| crystal | symmetry | case | functional | result |
|---|---|---|---|---|
| silver manganese selenide (AgMn<sub>4</sub>Se<sub>8</sub>) | F-43m, no. 216 | (100) slab | r2SCAN meta-GGA | work function 5.5 eV |
| Ca<sub>2</sub>GaGeN(012) | P2<sub>1</sub>/m, no. 11 | - | r2SCAN meta-GGA | surface energy 0.8 J/m2 |